First-principles data

CdZnS2 (space group R3m), (11-20) surface, 7.9 Å film by RPBE+D3 → ionization potential 5.95 eV
α-cadmium sulphate(100) slab, 6.6 Å slab by HSE06@PBE → ionization potential 8.94 eV